First-principles data

ZrVF6 (R-3) was studied in r2SCAN+rVV10, where its heat of formation equals -3.68 eV/atom.
orthorhombic PtGeS (No. 29) was studied in PBE, where its heat of formation equals -0.59 eV/atom.
Within r2SCAN+D4, NH4PCl4 (P-1) is found to have a heat of formation of -0.74 eV/atom.
GeAs (I4mm) was studied in r2SCAN+D4, where its heat of formation equals 0.07 eV/atom.
Within HSEsol, monoclinic ordered LuOI₀.₅Br₀.₅ (No. 11) is found to have a heat of formation of -2.99 eV/atom.
Within r2SCAN, hexagonal TiRhGe (No. 189) is found to have a heat of formation of -0.81 eV/atom.
cubic GdAu₃ (No. 225) was studied in PBE, where its heat of formation equals -0.66 eV/atom.
Within r2SCANh, La2ZnHfO6 (P21/c) is found to have a heat of formation of -3.37 eV/atom.
tetragonal Hf₃Ni₂ (No. 127) was studied in r2SCAN, where its heat of formation equals -0.35 eV/atom.
LiMnAs (P4/nmm) was studied in PBE, where its heat of formation equals -0.44 eV/atom.
Within r2SCAN, cubic Cs₂KTiF₆ (No. 225) is found to have a heat of formation of -3.36 eV/atom.
Within r2SCAN, monoclinic ThCoAl (No. 12) is found to have a heat of formation of -0.43 eV/atom.